Q: What does PBEsol give for ordered Mg0.25Zn0.75Se in #221?
A: The bulk elastic modulus is 81 GPa.

Task: estimate the PBE result for cubic double perovskite WNiSr2O6 (at 2 gigapascals) (remark: doubtful).
Answer: effective mass of electrons 0.70 mₑ

Task: estimate the MACE-MPA-0+D3(BJ) (machine-learned potential) result for Bi2GaLaO6 in #146.
Answer: G_VRH 34.32 GPa, Young's modulus (Voigt–Reuss–Hill average) 93.02 GPa, C11 196.0 GPa, C12 130.0 GPa, C13 76.62 GPa and C33 102.2 GPa

Task: estimate the PBEsol result for chalcopyrite ZnSiAs2 (biaxially strained by -1% in the (100) plane).
Answer: lowest zone-center optical phonon frequency (negative if imaginary) 68.43 cm⁻¹